DFT results

CoPt2Ni9 (space group P4/mmm) (uniaxial [100] strain of +1.6%) was studied in r2SCAN, where its calculated bandgap energy equals 0.00 eV.
Within MS2, Be3Hg2S3Te2 (space group I-4m2) (remark: doubtful: it includes the strain energy of another functional's geometry) is found to have an enthalpy of formation of -0.46 eV atom⁻¹.
MgAl2Se2Te2 (space group C2) was studied in HSE03, where its calculated bandgap energy equals 2.58 eV.
AlB4P3As2 (space group R3m) was studied in GFN1-xTB (tight binding) (remark: without LO-TO splitting), where its top zone-centre optical mode equals 721 cm⁻¹.
Within r2SCAN, SrPbCr2O8 (space group I-4m2) is found to have a conduction-band effective mass of 1.96 m₀.
Within PET-MAD-S 1.6 (machine-learned potential), In2TeSe (space group Ima2) is found to have an enthalpy of formation of -0.47 eV atom⁻¹.
TiNiGe half-Heusler (uniaxial [111] strain of +1.6%) was studied in HLE16, where its calculated bandgap energy equals 0.41 eV.
ordered Mg0.2Zn0.8Se0.8Te0.2 (space group Imm2) (under biaxial strain of -2.4% in the (001) plane) was studied in PBEsol, where its atomic volume equals 23.7 Å3/atom.